{"formula": "[Pd(NH2OH)(H2O)3]²⁺ dissolved in water", "case": "square planar, singlet, ligand bound by 1 amine N, protonated at O on N; ligand, in any protonation state: hydroxylamine", "xc": "B3LYP-D4/C-PCM with no outer waters", "bond length from Pd to the ligand's amine N [Å]": 2.006, "shortest bond length from Pd to water [Å]": 2.056, "longest bond length from Pd to water [Å]": 2.084}